Task: estimate the PBEsol on r2SCAN geometries result for an extra P atom in amorphous ZrB2 (relaxed from the largest voids, mean over sites) (remark: the same calculation in r2SCAN missed its lab check; a learned potential made the glass; other atoms move most in some hops; single hops understate the barrier to diffusion).
Answer: E_m of the easiest single hop 1.35 eV and dissolution energy at the saddle point of the lowest-barrier hop, relative to bulk P 1.05 eV

Q: What does DFT-r2SCAN give for interstitial V in amorphous Ru80P20 (inserted into the largest voids, then relaxed, average over sites) (remark: this method missed its lab check; a learned potential made the glass; single hops understate the barrier to diffusion)?
A: The E_m of the easiest single hop is 1.08 eV.

Task: estimate the RPBE on r2SCAN geometries result for interstitial K in amorphous NbN (inserted into the largest voids, then relaxed, average over sites) (remark: the same calculation in r2SCAN missed its lab check; a learned potential made the glass; some hops end in hardly any well; the glass settled further at some sites; single hops understate the barrier to diffusion).
Answer: E_m of the easiest single hop 3.32 eV and dissolution energy at the saddle point of the lowest-barrier hop, relative to bulk K 6.00 eV

Task: estimate the DFT-r2SCAN result for an extra P atom in amorphous Ta75Si25 (relaxed from the largest voids, mean over sites) (remark: this method missed its lab check; a learned potential made the glass; a lower path may be missing; other atoms move most in some hops; single hops understate the barrier to diffusion).
Answer: E_m of the easiest single hop 1.45 eV and dissolution energy at the saddle point of the lowest-barrier hop, relative to bulk P 0.28 eV

Q: What does RPBE on r2SCAN geometries give for interstitial Sb in amorphous Ti35Al15N50 (inserted into the largest voids, then relaxed, average over sites) (remark: the same calculation in r2SCAN missed its lab check; a learned potential made the glass; other atoms move most in some hops; single hops understate the barrier to diffusion)?
A: The E_m of the easiest single hop is 2.35 eV and the dissolution energy at the saddle point of the lowest-barrier hop, relative to bulk Sb is 4.06 eV.

Q: What does PBEsol on r2SCAN geometries give for interstitial Ga in amorphous Cu50Ta50 (inserted into the largest voids, then relaxed, average over sites) (remark: the same calculation in r2SCAN missed its lab check; a learned potential made the glass; single hops understate the barrier to diffusion)?
A: The E_m of the easiest single hop is 0.87 eV.

Q: What does RPBE on r2SCAN geometries give for interstitial Sn in amorphous MoN (inserted into the largest voids, then relaxed, average over sites) (remark: the same calculation in r2SCAN missed its lab check; a learned potential made the glass; other atoms move most in some hops; some hops don't start from their lowest state; single hops understate the barrier to diffusion)?
A: The E_m of the easiest single hop is 1.59 eV and the dissolution energy at the saddle point of the lowest-barrier hop, relative to bulk Sn is 3.35 eV.

Task: estimate the PBEsol on r2SCAN geometries result for interstitial Zr in amorphous Ni50Zr50 (inserted into the largest voids, then relaxed, average over sites) (remark: the same calculation in r2SCAN missed its lab check; a learned potential made the glass; single hops understate the barrier to diffusion).
Answer: E_m of the easiest single hop 1.16 eV

Task: estimate the RPBE on r2SCAN geometries result for an extra Ga atom in amorphous Ta75Si25 (relaxed from the largest voids, mean over sites) (remark: the same calculation in r2SCAN missed its lab check; a learned potential made the glass; some hops don't start from their lowest state; some hops end in hardly any well; single hops understate the barrier to diffusion).
Answer: E_m of the easiest single hop 0.74 eV and dissolution energy at the saddle point of the lowest-barrier hop, relative to bulk Ga 1.71 eV